Calculated properties

Crystal; Space group; Case; Functional; Remark; Result
bixbyite indium sesquioxide; Ia-3, No. 206; gallium–vacancy defect pair (GaIn–VIn), on the In site with 6 O neighbours at a mean 2.19 Å and the In site with 6 O neighbours at a mean 2.19 Å, net spin 1 μB at charge -2 and 0 μB at charge -3, in a metastable form at charge -3; HISS; "one charge is never the lowest (negative U); this method missed its lab check"; "transition level ε(-3/-2) measured from the VBM 2.68 eV; transition level ε(-3/-2) measured down from the CBM 0.87 eV"
GaAl7N8; Cm, No. 8; cerium at the aluminum position (CeAl), an ordered alloy, on the 4b site with 4 N neighbours at a mean 1.89 Å; r2SCAN with HSE06 band edges; "less sure for a partly filled d or f shell; a charge may not be stable; the host's gap may be too narrow; not checked against measurements"; "transition level ε(-1/0) measured from the VBM 5.21 eV; transition level ε(-1/0) measured down from the CBM 0.02 eV"
an extra Mo atom in amorphous GeS2; -; mean over cells' lowest sites; HSE06 on r2SCAN geometries; "not checked against measurements; a learned potential made the glass; the guest binds to a flaw of the glass in some cells; this method may prefer other sites; inside a band"; transition level ε(+3/+4) measured from the VBM -0.93 eV
YAl3N4; Cm; Bi on Al's site, an ordered alloy, on the 2a site with 4 N neighbours at a mean 1.96 Å; r2SCAN with HSE06 band edges; "spin-orbit coupling matters here, and is left out; a charge may not be stable; the host's gap may be too narrow"; "transition level ε(-1/0) measured from the VBM 2.80 eV; transition level ε(-1/0) measured down from the CBM 0.91 eV; transition level ε(-2/-1) measured from the VBM 2.83 eV; transition level ε(-2/-1) measured down from the CBM 0.88 eV"
interstitially incorporated Ni in amorphous Ga2O3; -; mean over cells' lowest sites; r2SCAN meta-GGA; "not checked against measurements; a learned potential made the glass"; transition level ε(+2/+3) measured from the VBM 0.01 eV
Ti on W's site in free-standing monolayer WSe2 (2H) under 2% biaxial compression; -; -; r2SCAN+rVV10 + SOC; such values missed their lab check; "transition level ε(-1/0) measured from the VBM 0.47 eV; transition level ε(-1/0) measured down from the CBM 0.95 eV; ε(0/-1) − E_vac -4.55 eV; transition level ε(-2/-1) measured from the VBM 1.30 eV; transition level ε(-2/-1) measured down from the CBM 0.12 eV; ε(-1/-2) − E_vac -3.73 eV"
Cl adatom defect in free-standing monolayer WTe2 (2H phase); -; -; r2SCAN+rVV10 + SOC; "a carrier spreads over the cell; such values missed their lab check"; "transition level ε(0/+1) measured from the VBM -0.32 eV; transition level ε(0/+1) measured down from the CBM 1.18 eV; ε(+1/0) − E_vac -4.91 eV; transition level ε(-1/0) measured from the VBM 0.31 eV; transition level ε(-1/0) measured down from the CBM 0.55 eV; ε(0/-1) − E_vac -4.28 eV"
rutile tin(IV) oxide; P4_2/mnm, No. 136; nitrogen–tantalum defect pair (NO–TaSn), in its lowest form at each charge; DD-r2SCAN; "the pair may not be bound; its two charges lie on unlike sites or axes; not checked against measurements"; "transition level ε(0/+1) measured from the VBM 2.20 eV; shift per unit pressure of the (+1/0) defect level measured from the valence band edge, ET − EV -6 meV/GPa; d(EC − ET)/dp, +1/0 level 60 meV/GPa"
β-Ga2O3; C2/m; As on Ga's site, on the Ga site with 4 O neighbours at a mean 1.84 Å, net spin 0 μB at charge +2 and 1 μB at charge +1; r2SCAN meta-GGA; "one charge is never the lowest (negative U); this method missed its lab check"; "transition level ε(+1/+2) measured from the VBM 2.56 eV; transition level ε(+1/+2) measured down from the CBM 0.46 eV"
Aurivillius-phase strontium bismuth tantalum oxide; Cmc2_1, No. 36; sodium at the bismuth position (NaBi); r2SCAN with HSE06 band edges; "the host's gap is unsure; the carriers probably lie mostly on the host's atoms"; "transition level ε(+1/+3) measured from the VBM 1.08 eV; transition level ε(+1/+3) measured down from the CBM 2.68 eV"
rutile TiO2; P42/mnm; interstitial H, net spin 0 μB at charge +1 and 1 μB at charge 0; HISS; "depends on the cell's size; this method missed its lab check"; "transition level ε(0/+1) measured from the VBM 3.41 eV; transition level ε(0/+1) measured down from the CBM 0.75 eV"
interstitially incorporated Ag in amorphous Zr2Al2O7; -; mean over cells' lowest sites; DD-PBE0 on r2SCAN geometries; "not checked against measurements; a learned potential made the glass; charge or spin leaves the guest in some cells"; transition level ε(-1/+1) measured from the VBM 4.67 eV
Mg3CdTe4; P-43m, No. 215; silicon at the tellurium position (SiTe), an ordered alloy; r2SCAN+rVV10 with HSE06 band edges; "spin-orbit coupling matters here, and is left out; a charge may not be stable; an unsure finite-size correction; the host's gap may be too narrow"; "transition level ε(+2/+4) measured from the VBM 0.22 eV; transition level ε(+2/+4) measured down from the CBM 2.54 eV"
HfO2 (hafnium dioxide); Pca2_1, No. 29; carbon–strontium defect pair (CO–SrHf), in its lowest form at each charge; DD-r2SCAN; not checked against measurements; "transition level ε(-1/0) measured from the VBM 3.64 eV; shift per unit pressure of the (0/-1) defect level measured from the valence band edge, ET − EV 16 meV/GPa; d(EC − ET)/dp, 0/-1 level -5 meV/GPa"
stibnite antimony(III) sulfide; Pnma, No. 62; silver at an interstitial site (Ag_i); r2SCAN+rVV10 with HSE06 band edges; "a lower state may be missing; less sure for a partly filled d or f shell"; "transition level ε(+1/+3) measured from the VBM 0.32 eV; transition level ε(+1/+3) measured down from the CBM 1.51 eV; transition level ε(-1/+1) measured from the VBM 1.33 eV; transition level ε(-1/+1) measured down from the CBM 0.50 eV"
HfZrO4; Pc; interstitial N, net spin 0 μB at charge +3 and 1 μB at charge +2, in a metastable form at charge +2; r2SCAN meta-GGA; this method missed its lab check; "transition level ε(+2/+3) measured from the VBM 0.70 eV; transition level ε(+2/+3) measured down from the CBM 3.77 eV"
InAl3P4; P-43m, No. 215; germanium at the phosphorus position (GeP), an ordered alloy; HSE06 hybrid DFT; "the host's gap may be too narrow; not checked against measurements"; "transition level ε(0/+1) measured from the VBM 0.28 eV; transition level ε(0/+1) measured down from the CBM 2.12 eV; transition level ε(-1/0) measured from the VBM 0.77 eV; transition level ε(-1/0) measured down from the CBM 1.63 eV"
α-aluminium oxide; R-3c, No. 167; hafnium–silicon defect pair (HfAl–SiAl), in its lowest form at each charge; r2SCAN meta-GGA; "the pair may not be bound; its two charges lie on unlike sites or axes; not checked against measurements"; "transition level ε(0/+2) measured from the VBM 4.66 eV; shift per unit pressure of the (+2/0) defect level measured from the valence band edge, ET − EV 24 meV/GPa; d(EC − ET)/dp, +2/0 level 25 meV/GPa"
zinc-blende SiGe; F-43m, No. 216; phosphorus–vacancy defect pair (PSi–VGe), an ordered alloy, net spin 0 μB at charge -1 and 1 μB at charge -2; HSE06 hybrid DFT; the same atoms are lower as another defect; "transition level ε(-2/-1) measured from the VBM 1.04 eV; transition level ε(-2/-1) measured down from the CBM 0.05 eV"
diamond cubic Si; Fd-3m; As on Si's site next to Pt on Si's site, net spin 1 μB at charge 0 and 2 μB at charge -1; DD-r2SCAN; the spin is unsure; "transition level ε(-1/0) measured from the VBM 0.97 eV; transition level ε(-1/0) measured down from the CBM 0.18 eV"
cubic Sc2O3; Ia-3; Pt on Sc's site, on the 24d site with 6 O neighbours at a mean 2.12 Å; r2SCAN with HSE06 band edges; "spin-orbit coupling matters here, and is left out; less sure for a partly filled d or f shell; a charge may not be stable; the carriers may be the host's own; the host's gap may be too narrow"; "transition level ε(+2/+3) measured from the VBM 0.29 eV; transition level ε(+2/+3) measured down from the CBM 5.40 eV"
MgO (magnesium monoxide); -; magnesium vacancy defect (VMg), net spin 1 μB at charge -1 and 0 μB at charge -2; DD-r2SCAN; -; "transition level ε(-2/-1) measured from the VBM 2.18 eV; transition level ε(-2/-1) measured down from the CBM 6.45 eV"
Pb2ZrTiO6 (lead zirconate titanate 50/50); R3m, No. 160; silver at the titanium position (AgTi); G0W0@r2SCAN + r2SCAN relaxation energies; "less sure for a partly filled d or f shell; a charge may not be stable; the host's gap is unsure; not converged with the cell's size; not checked against measurements"; transition level ε(-3/-2) measured from the VBM 1.52 eV
monoclinic zirconium oxide; P2_1/c, No. 14; manganese at the zirconium position (MnZr), net spin 4 μB at charge -1 and 5 μB at charge -2; r2SCAN meta-GGA; this method missed its lab check; "transition level ε(-2/-1) measured from the VBM 2.39 eV; transition level ε(-2/-1) measured down from the CBM 1.76 eV"
zinc-blende ZnS; -; silver–hydrogen defect pair (Ag_Zn–H_i), in its lowest form at each charge; HSE06 hybrid DFT; "the pair may not be bound; not checked against measurements"; "transition level ε(-2/0) measured from the VBM 3.05 eV; shift per unit pressure of the (0/-2) defect level measured from the valence band edge, ET − EV -8 meV/GPa; d(EC − ET)/dp, 0/-2 level 71 meV/GPa"
BiSbTe3; P2/m; C on Te's site, an ordered alloy, on the 1a site with 4 Sb + 2 Bi neighbours at a mean 3.21 Å; r2SCAN+rVV10 with HSE06 band edges + a hydrogenic model with r2SCAN's band mass; "an unsure finite-size correction; spin-orbit coupling matters here, and is left out; this method missed its lab check"; "transition level ε(-1/0) measured from the VBM 0.00 eV; transition level ε(-1/0) measured down from the CBM 0.60 eV; transition level ε(-2/-1) measured from the VBM 0.00 eV; transition level ε(-2/-1) measured down from the CBM 0.60 eV"
an extra W atom in amorphous SiO2; -; mean over cells' lowest sites; DD-PBE0 on r2SCAN geometries; "not checked against measurements; a learned potential made the glass; this method may prefer other sites"; "transition level ε(+2/+3) measured from the VBM 3.45 eV; transition level ε(+1/+2) measured from the VBM 5.19 eV; transition level ε(0/+1) measured from the VBM 6.09 eV"
GaAs (gallium monoarsenide); -; tellurium–vacancy defect pair (TeAs–VGa), net spin 1 μB at charge -1 and 0 μB at charge -2; HISS; this method missed its lab check; "transition level ε(-2/-1) measured from the VBM 0.70 eV; transition level ε(-2/-1) measured down from the CBM 1.01 eV"
interstitially incorporated Mo in amorphous Ga2O3; -; mean over cells' lowest sites; PBEsol on r2SCAN geometries; "not checked against measurements; a learned potential made the glass; an electronic state is unsure; charge or spin leaves the guest in some cells; this method may prefer other sites"; transition level ε(+3/+4) measured from the VBM 1.48 eV
AlN (aluminium nitride); -; calcium–lithium defect pair (CaAl–LiAl), in its lowest form at each charge; DD-r2SCAN; "the pair may not be bound; its two charges lie on unlike sites or axes; not checked against measurements"; "transition level ε(-3/-2) measured from the VBM 3.23 eV; shift per unit pressure of the (-2/-3) defect level measured from the valence band edge, ET − EV 6 meV/GPa; d(EC − ET)/dp, -2/-3 level 38 meV/GPa"
trigonal tellurium; P3_121, No. 152; substitutional bismuth dopant (BiTe); DD-RSH-CAM + a hydrogenic model with r2SCAN's band mass; "an unsure finite-size correction; spin-orbit coupling matters here, and is left out; this method missed its lab check"; "transition level ε(-1/0) measured from the VBM 0.00 eV; transition level ε(-1/0) measured down from the CBM 0.41 eV"
rutile germanium oxide; -; manganese at an interstitial site (Mn_i); DD-RSH-CAM; "a lower state may be missing; less sure for a partly filled d or f shell; an unsure finite-size correction; a charge may not be stable; the host's gap may be too wide; this method missed its lab check"; "transition level ε(+4/+5) measured from the VBM 0.59 eV; transition level ε(+4/+5) measured down from the CBM 4.60 eV"